| Compound | Space group | Functional | Atomic volume [Å3/atom] |
|---|---|---|---|
| Rb₂NbCl₄F₂ | C2/m | r2SCAN+rVV10 | 25 |
| CaMn2SnS6 | C2/m | r2SCAN | 23 |
| CsMgBi | P4/nmm | PBE | 40 |
| KSbO₂ | C2/c | r2SCAN | 19 |